{"compound": "defect complex of an oxygen vacancy and an added fluorine atom near the a-HfO2/a-InGaZn4O7 heterointerface", "system": "0.6 Å into the amorphous InGaZn4O7 from interface 1", "method": "HISS", "remark": "one site in one model; shallow levels aren't counted", "stable charge state across the a-InGaZn4O7 band gap [e]": 1}
{"compound": "interstitial H near the interface of amorphous Al2O3 on amorphous InGaZn4O7", "system": "3.9 Å into the amorphous Al2O3 from interface 1, bonded to 1 O at charge +1, bonded to 2 Al at charge -1", "method": "HSE06 hybrid DFT", "remark": "one site in one model; shallow levels aren't counted", "stable charge state across the a-InGaZn4O7 band gap [e]": 1}